{"formula": "orthorhombic InGa2N2As(010) surface", "sg": "Imm2, orthorhombic", "case": "5.4 Å thick film", "xc": "DFT-PBEsol", "density of states N(E) averaged over approximately E_F ± 0.2 eV [states/eV per atom]": 0.251}